Formula & Space group & Case & Method & Result \\
\hline
Hf$_{6}$N$_{5}$ & C2/m & dilute Cu impurity & r2SCAN & ΔH$_{sol}$(Cu) 1.96 eV; Cu dissolution enthalpy under solute-saturated conditions 2.18 eV; Cu impurity relaxation volume Ω$_{rel}$ 11.9 Å^3; excess of the dissolution enthalpy at saturation over its element-referenced value 0.21 eV \\
Ti$_{7}$SnO$_{16}$ & P1 & (11-1) surface & r2SCAN & E$_{surf}$ 1.11 J/m^2 \\